## RbSnCl3 (Amm2), (010) surface, 19.0 Å film
HISS results
remark: doubtful: it includes the strain energy of another functional's geometry
γ_surf: -0.1 J/m2